Computed values

We ran mBEEF on tetragonal HfTiIr₂Co₂Ga₂ (P4̄m2, no. 115) (remark: doubtful: it includes the strain energy of another functional's geometry) and found that its E_form is -0.81 eV/atom. We ran HSE on tetragonal LiAlSe₂ (I4̄2d, no. 122) and found that its E_form is -1.25 eV/atom. When trigonal BaIrSiO₆ (P312, no. 149) is calculated with SevenNet-l3i5 (machine-learned potential), the E_form is -1.86 eV/atom. We ran DFT-LDA on La2Sb2Te3 (R-3m) and found that its E_form is -0.27 eV/atom. We ran GGA-PBEsol on tetragonal MoRh₈ (I4/mmm, no. 139) and found that its E_form is -0.13 eV/atom. When trigonal AuPdCo₆In₄ (P3m1, no. 156) is calculated with MACE-MPA-0 (machine-learned potential), the E_form is 0.16 eV/atom. We ran GGA-PBEsol on rhombohedral Zr₃N₂ (R3̄c, no. 167) and found that its E_form is -1.61 eV/atom. We ran DFT-LDA on cubic Cu₇Tl (Fm3̄m, no. 225) and found that its E_form is 0.16 eV/atom. When tetragonal AgInGa₅ (P4/mmm, no. 123) is calculated with r2SCAN+SOC (remark: doubtful: it includes the strain energy of another functional's geometry), the E_form is 0.11 eV/atom. We ran optB88-vdW on orthorhombic TiNi₄Zn₂Ge (Immm, no. 71) (remark: doubtful: it includes the strain energy of another functional's geometry) and found that its E_form is -0.30 eV/atom. When tetragonal Ga₂BP₂As (I4̄m2, no. 119) is calculated with PET-OMat-S (machine-learned potential), the E_form is -0.15 eV/atom. When orthorhombic Ti₂FeCoNi₂GaAl (Pmm2, no. 25) is calculated with SevenNet-0 (machine-learned potential), the E_form is -0.60 eV/atom. When monoclinic Sn₅Se₇ (C2/m, no. 12) is calculated with r²SCAN, the E_form is -0.41 eV/atom. We ran vdW-DF2 on orthorhombic WPt₆Ti₅ (Cmmm, no. 65) (remark: doubtful: it includes the strain energy of another functional's geometry) and found that its E_form is -0.65 eV/atom. When rhombohedral AlB₄Sb₃As₂ (R3m, no. 160) is calculated with SCAN+rVV10, the E_form is 0.32 eV/atom. We ran MS-PBEl on cubic InAlTe₃ (Pm3̄m, no. 221) and found that its E_form is 0.06 eV/atom. When TaCo (R-3m) is calculated with rSCAN (remark: doubtful: it includes the strain energy of another functional's geometry), the E_form is 0.25 eV/atom. We ran PET-OMat-S (machine-learned potential) on orthorhombic Au₂Pd₂SnBi (Cmcm, no. 63) and found that its E_form is -0.23 eV/atom. We ran PET-OMat-S (machine-learned potential) on monoclinic TaWV₂GeSi (Pm, no. 6) and found that its E_form is -0.31 eV/atom. When PbNb6O16 (Amm2) is calculated with GGA-PBEsol, the E_form is -2.59 eV/atom. In experiments on InTe (I4/mcm), the formation enthalpy is -17.2 kcal/mol (298 K). We ran MS0 on cubic InTe (Pm3̄m, no. 221) and found that its E_form is -0.02 eV/atom. When tetragonal AuInGeS₄ (I4̄, no. 82) is calculated with WC, the E_form is -0.32 eV/atom. When orthorhombic AgNCO (Cmcm, no. 63) is calculated with rVV10, the E_form is 0.30 eV/atom. We ran MS0 on trigonal PbHg₂S₃ (P3m1, no. 156) and found that its E_form is -0.18 eV/atom.